First-principles data

| compound | symmetry | case | method | remark | A_iso(¹⁷⁷Hf) [MHz] | dipolar ¹⁷⁷Hf hyperfine coupling constant T (A∥ = a_iso + 2T) [MHz] |
|---|---|---|---|---|---|---|
| monoclinic HfO2 | P2_1/c | H interstitial paired with Ca incorporated on the Hf sublattice, charge 0, spin 1/2, about C1 symmetry, nucleus: Hf with 7 O at 2.05 to 2.28 Å, 2.12 Å from the atom with the most spin | HSE06 | this charge is never the stable one; the isotropic part lacks core polarization | -16.3 | -0.64 |
| zircon-type HfSiO4 | - | Hf vacancy paired with F incorporated on the O sublattice, charge 0, spin 1/2, about C1 symmetry, nucleus: Hf with 8 O at 1.97 to 2.39 Å, 2.39 Å from the atom with the most spin | PBEsol on HSE06 geometries | this charge is never the stable one; the isotropic part lacks core polarization | -10.1 | -0.41 |
| HfZrO4 | Pc | N on O's site next to Y on Zr's site, polar orthorhombic phase, Hf and Zr in alternate (001) planes, charge +1, spin 1/2, on the O site with 2 Hf and 1 Zr at a mean 2.11 Å, about C1 symmetry, nucleus: Hf with 6 O at 2.07 to 2.29 Å and 1 N at 2.23 Å, 2.23 Å from the atom with the most spin | DD-PBE0 on HSE06 geometries | the isotropic part lacks core polarization | 7.49 | 4.08 |